{"compound": "amorphous HfO2 on monolayer WS2", "system": "O atom (bonded to 2 Hf at 1.91 to 1.97 Å with an angle of 122°; 2.3 Å from the defect's centre; 1.2 Å into the amorphous HfO2 from the interface) at an O vacancy (charge +2; 3.2 Å into the amorphous HfO2 from the interface) in a stack", "method": "PBEsol ΔSCF on HSE06+D3(BJ) geometries", "remark": "atoms' shifts narrowly missed their lab check; one small model of the interface", "O 1s CLS vs. the same atom with the defect absent [eV]": 0.89, "O 1s core-level shift in the initial-state approximation, with respect to the same atom in the absence of the defect [eV]": 0.83, "final-state contribution to the O 1s core-level shift relative to the same atom without the defect [eV]": 0.06}
{"compound": "Si(110) with adsorbed H covering the rest of the surface", "system": "band of the Si-H stretch of SiH bonded to three Si (2 modes per cell) at the reacting site after the step SnH4(g) → SnH3* + H* (at two bonded surface atoms (bare Si and bare Si)), in-plane cell area of 1.3 nm²", "method": "PBEsol", "remark": "the product may have lower forms", "mean length of the bonds involved in the stretch [Å]": 1.508}
{"compound": "WN", "space_group": "Pm3̄m, no. 221", "system": "Ge_{W}, element-rich limits at μi = μi(pure element) or where a vacancy formation energy reaches zero, other compounds neglected", "method": "RPBE on r2SCAN geometries", "remark": "not checked against measurements", "heat of solution of bulk germanium at the W-rich limit [eV]": 3.84, "heat of solution of bulk germanium at the N-rich limit [eV]": 3.36}
{"compound": "pristine Mo(110)", "system": "band of the bend of CH bonded to two C and Ru (the 5th highest in wavenumber of 6 such; 2 modes per cell) at the reacting site after the step RuCp2 → Ru(C5H5)* + C5H5*, in-plane cell area of 1.1 nm²", "method": "r2SCAN+rVV10", "remark": "such values missed their lab check in r2SCAN+rVV10; the product may have lower forms", "position of the band's lowest-lying mode in the harmonic approximation [cm⁻¹]": 879, "harmonic vibrational frequency of the band's highest mode [cm⁻¹]": 885}
{"compound": "H interstitial near the interface of a-SiO₂ and the (2̄01) face of β-phase Ga₂O₃", "system": "0.1 Å into the β-Ga2O3 from interface 2, bonded to 1 O at charge +1, bonded to 1 Ga at charge -1, Fermi level at the VBM of β-Ga2O3, against H2 molecules", "method": "r2SCAN", "remark": "one site in one model; not checked against measurements", "defect formation energy in charge state +1 [eV]": -3.30}
{"compound": "reaction Rh(acac)(cod)* → Rh(acac)* + cod* on Rh(211) precovered with 11.2 B per nm²", "system": "1.78 nm² cell, acac: acetylacetonate, cod: 1,5-cyclooctadiene", "method": "r2SCAN+rVV10//rev-vdW-DF2", "remark": "the same calculation in rev-vdW-DF2 missed its lab check on clean surfaces' barriers; the barrier may be far too high, as the path may not begin at the reactant's lowest pose; the clean surface was searched harder than the layer; DFT didn't follow the whole path; the slab's lower magnetic state isn't used; it binds differently on the clean surface", "ETS(covered) − ETS(clean), both relative to the gas phase [eV]": 0.84}
{"compound": "w-AlN", "system": "Ga_{Al}–C_{N} center, charge +1, spin 1, about C1 symmetry, nucleus: N with 3 Al at 1.89 to 1.90 Å and 1 Ga at 1.94 Å, 3.11 Å from the atom with the most spin", "method": "r2SCAN on HSE06 geometries", "e²Qq/h (¹⁴N) [MHz]": 1.46, "∫(ρ↑ − ρ↓) dV over the atom's Voronoi cell [electrons]": 0.083}
{"compound": "α-Al2O3", "space_group": "R-3c", "system": "Hf on Al's site next to Hf on Al's site, charge +1, spin 1/2, about D3 symmetry, nucleus: O with 4 Al at 1.87 to 1.98 Å, 3.59 Å from the atom with the most spin, mean of 3 alike", "method": "r2SCAN on HSE06 geometries", "CQ(¹⁷O) [MHz]": 2.23, "∫(ρ↑ − ρ↓) dV over the atom's Voronoi cell [electrons]": 0.000}